DFT results

- K16O7(O2) (Immm): an independent-particle absorption spectrum (r2SCAN, shifted to HSE06's gap) birefringence at 589 nm 0.024, refractive index at 589 nm 1.73, calculated height of the onset of absorption above the band gap 0.52 eV